First-principles data

Pd6SnBi2 [I4mm]; r²SCAN; total magnetic moment per atom: 0.00 μB per atom
Pa3Sb4 [#220]; r2SCAN+rVV10; total magnetic moment per atom: 0.43 μB per atom
delafossite cuprous aluminate [#166]; B3LYP; total magnetic moment per atom: 0.00 μB per atom
CaNiSi [#129]; r²SCAN; total magnetic moment per atom: 0.00 μB per atom
BaSi2B2O8 [Pnma]; r²SCAN; total magnetic moment per atom: 0.00 μB per atom
Mg8ZnIr7F48 [#148]; r²SCAN (remark: the magnetic order is undecided); total magnetic moment per atom: 0.14 μB per atom
CaCdO2 [R-3m]; r2SCAN+rVV10; total magnetic moment per atom: 0.00 μB per atom
Cs12Pb11MgBr24Cl12 [#12]; HSEsol; total magnetic moment per atom: 0.00 μB per atom
NiIr2O6 [P321]; r²SCAN; total magnetic moment per atom: 0.19 μB per atom
Ba24ZnV7O40 [#119]; r2SCAN+U (remark: the magnetic order is undecided); total magnetic moment per atom: 0.01 μB per atom
Hg12Cd11NiO24 [C2/m]; r²SCAN (remark: the magnetic order is undecided); total magnetic moment per atom: 0.04 μB per atom
CePd2Ga3 [#191]; r²SCAN (remark: the magnetic order is undecided); total magnetic moment per atom: 0.00 μB per atom